ordered AgGaS0.25Se1.75 [Pm] (in the unit cell of In4Ga4SSe7) was studied in PBEsol+D3(BJ), where its DOS near EF (about ±0.4 eV) equals 0.287 states/eV per atom.
Within PW91, CSTl2V [P-6m2] (FM spin arrangement) is found to have a DOS near EF (about ±0.4 eV) of 0.468 states/eV per atom and a degree of spin polarisation around EF of 57.74 %.
BeInN [P2_1/c] was studied in PBE+D4, where its DOS near EF (about ±0.4 eV) equals 0.090 states/eV per atom.
Within DFT (r2SCAN), TiMo2PtS8 [P3m1] (+2% biaxial strain in the (0001) plane) is found to have a DOS near EF (about ±0.4 eV) of 0.288 states/eV per atom.
Hf3Se8Te2V2 [P3m1] ([1-100] axis strained uniaxially by -0.75%) was studied in DFT (LDA), where its DOS near EF (about ±0.4 eV) equals 0.496 states/eV per atom, its degree of spin polarisation around EF equals 53.27 % and its largest local magnetic moment (spin contribution) equals 1.395 Bohr magnetons.
Within DFT (PBEsol), IrNi7Si8 [Cm] (P = 6 GPa) is found to have a DOS near EF (about ±0.4 eV) of 0.255 states/eV per atom.
Within optB86b-vdW, STe2V2 [P3m1] ((0001) in-plane biaxial strain of -3.6%) is found to have a DOS near EF (about ±0.4 eV) of 0.655 states/eV per atom and a largest local magnetic moment (spin contribution) of 1.063 Bohr magnetons.
Within vdW-DF-cx, LuSbBi [C2] is found to have a DOS near EF (about ±0.4 eV) of 0.374 states/eV per atom.
AgGaS2 [Pmn21] was studied in DFT (PBEsol), where its DOS near EF (about ±0.4 eV) equals 0.060 states/eV per atom and its ΔE relative to the I-42d configuration equals 93.80 meV per atom.
Ni5Pt2 [R-3m] (AFM, alternating (11-20) planes) was studied in DFT (PBEsol) (remark: doubtful), where its DOS near EF (about ±0.4 eV) equals 1.961 states/eV per atom.
N2TaW [Pmm2] ((001) in-plane biaxial strain of +0.75%) was studied in DFT (PBE), where its DOS near EF (about ±0.4 eV) equals 0.404 states/eV per atom, its total energy per atom referenced to zero strain equals 2.943 meV per atom and its ⟨σ∥⟩ (tension positive) equals 5.825 GPa.
C14 Os2Zr ((0001) in-plane biaxial strain of +1.2%) was studied in DFT (PBEsol), where its DOS near EF (about ±0.4 eV) equals 0.923 states/eV per atom, its total energy per atom referenced to zero strain equals 6.754 meV per atom and its ⟨σ∥⟩ (tension positive) equals 5.157 GPa.